Simulation summary

We ran r2SCAN + harmonic transition-state theory on O vacancy in the vicinity of the a-InGaZnO₄/a-Al₂O₃ interface (2.0 Å into the amorphous Al2O3 from interface 2, total charge +1, reaction: H in the O vacancy → the vacancy + H on a nearby anion) (remark: one path at one site in one model; an end point may not be fully relaxed; only H's modes are counted; no tunnelling; not checked against measurements) and found that its forward-rate isotope ratio, H over D, at T = 125 °C is 1.5, its forward-rate isotope ratio, H over D, at T = 400 °C is 1.4, its kH/kD for the reverse reaction at 125 °C is 3.8 and its kH/kD for the reverse reaction at 400 °C is 2.3.

We ran r2SCAN + harmonic transition-state theory on O vacancy in the vicinity of the a-InGa₃Zn₂O₈/a-HfO₂ interface (0.7 Å into the amorphous InGa3Zn2O8 from interface 1, total charge +2, reaction: H in the O vacancy + H on a nearby anion → the vacancy + H2) (remark: one path at one site in one model; the H2 is bound to the site; the reactants have a lower arrangement; only H's modes are counted, with one too many at the saddle; no tunnelling; not checked against measurements) and found that its forward-rate isotope ratio, H over D, at T = 125 °C is 1.7 and its forward-rate isotope ratio, H over D, at T = 400 °C is 1.3.

We ran r2SCAN + harmonic transition-state theory on Si_2O≡Si dangling bond near the Si(001)/HfSiO₄ interface (0.6 Å into the Si from interface 2, the lower (001) face of Si against HfSiO4, total charge +1, reaction: Si-H + H in a bond of the channel → bare Si + H2) (remark: one path at one site in one model; only H's modes are counted; no tunnelling; the same calculation in HSE06 missed its lab check) and found that its forward-rate isotope ratio, H over D, at T = 125 °C is 3.3, its forward-rate isotope ratio, H over D, at T = 400 °C is 2.1, its kH/kD for the reverse reaction at 125 °C is 4.5 and its kH/kD for the reverse reaction at 400 °C is 2.9.

When a regular Si-Si bond site near the interface in model 3 of the SiO₂/Si(001) stack (1.6 Å into the Si from interface 1, total charge +1, reaction: Si-H-Si → Si-Si + H on a nearby anion) is calculated with r2SCAN + harmonic transition-state theory (remark: one path at one site in one model; only H's modes are counted; no tunnelling; not checked against measurements), the forward-rate isotope ratio, H over D, at T = 125 °C is 2.2 and the forward-rate isotope ratio, H over D, at T = 400 °C is 1.7.

We ran r2SCAN + harmonic transition-state theory on a Si3≡Si• dangling bond near the Si₂N₂O/Si(001) interface (1.0 Å into the Si from interface 2, total charge 0, reaction: Si-H + H2O → Si-OH + H2) (remark: one path at one site in one model; the bonds that change differ from those named; only H's modes are counted; no tunnelling; not checked against measurements) and found that its forward-rate isotope ratio, H over D, at T = 125 °C is 4.4, its forward-rate isotope ratio, H over D, at T = 400 °C is 2.6, its kH/kD for the reverse reaction at 125 °C is 2.3 and its kH/kD for the reverse reaction at 400 °C is 2.1.

We ran r2SCAN + harmonic transition-state theory on a Ga dangling bond (backed by two Sb and one O) near the interface of Al2O3 on Ga-terminated GaSb(001) (0.2 Å into the GaSb from interface 1, the upper cation-terminated (001) face of GaSb against Al2O3, total charge 0, reaction: Ga• + H2 → Ga-H + H) (remark: one path at one site in one model; the released atom ends up bonded, not free; only H's modes are counted; no tunnelling; not checked against measurements) and found that its forward-rate isotope ratio, H over D, at T = 125 °C is 3.9 and its forward-rate isotope ratio, H over D, at T = 400 °C is 2.7.

We ran r2SCAN + harmonic transition-state theory on Ge_2O≡Ge dangling bond near the Ge(001)/GeO₂ interface (0.9 Å into the Ge from interface 1, total charge 0, reaction: Ge-H → bare Ge + H in a nearby bond) (remark: one path at one site in one model; more than one step, with one saddle converged; only H's modes are counted; no tunnelling; not checked against measurements) and found that its forward-rate isotope ratio, H over D, at T = 125 °C is 2.0, its forward-rate isotope ratio, H over D, at T = 400 °C is 1.6, its kH/kD for the reverse reaction at 125 °C is 1.5 and its kH/kD for the reverse reaction at 400 °C is 1.5.

We ran r2SCAN + harmonic transition-state theory on a Ge dangling bond backed by two Si and one Ge near the interface of SiO₂ on relaxed Si₀.₅Ge₀.₅(001) (0.9 Å into the Si0.5Ge0.5 from interface 1, total charge 0, reaction: Ge• + H2 → Ge-H + H) (remark: one path at one site in one model; the released atom ends up bonded, not free; only H's modes are counted; no tunnelling; the same calculation in HSE06 missed its lab check) and found that its forward-rate isotope ratio, H over D, at T = 125 °C is 4.6, its forward-rate isotope ratio, H over D, at T = 400 °C is 2.8, its kH/kD for the reverse reaction at 125 °C is 4.2 and its kH/kD for the reverse reaction at 400 °C is 2.3.